Crystal	Space group	Case	Functional	Remark	Result
Al2O3 in non-crystalline form	-	one triplet O2 molecule, at one cell's lowest site, centred 2.47 Å from the nearest atom of the undisturbed glass, closest contact O to Al 2.40 Å	r2SCAN+rVV10	not checked against measurements; a learned potential made the glass; the search can miss sites where the gas takes an electron or reacts	incorporation energy E_inc (free-gas reference, negative means bound) 1.02 eV; vibrational zero-point contribution to the solution energy E_sol 0.06 eV
ditantalum nitride	P-31m, trigonal	iron substitutional on tantalum, rich limits set by the pure elements or spontaneous vacancies, ignoring other compounds	PBEsol on r2SCAN geometries	not checked against measurements	dissolution energy of Fe from bulk Fe (Ta-rich) 2.10 eV; dissolution energy of Fe from bulk Fe (N-rich) 0.52 eV